PBEsol ΔSCF on r2SCAN+rVV10 geometries gives an N atom (bonded to C and W) of intact adsorbed W(NtBu)2(NMe2)2 on non-crystalline Al₂O₃ carrying 7.2 OH per nm² of surface (coverage 0.45 per nm²) (remark: its lab check passed, but had no case like this; one small patch, and a learned potential made the glass; the surface is metastable, as it has a lower form; at best metastable, as a reacted form is lower) a N 1s core-level binding energy (CLBE, from the surface's pre-adsorption vacuum level, aligned to one measured peak) of 402.93 eV.

HISS predicts that Ge on Si's site near the interface of SiO2 on Si0.75Ge0.25(110) strained to Si (2.0 Å into the amorphous SiO2 from interface 1, at a site bonded to 4 O) (remark: one site in one model; shallow levels aren't counted) has a q (E_VBM ≤ E_F ≤ E_CBM, Si₀.₇₅Ge₀.₂₅) of 0.00 e.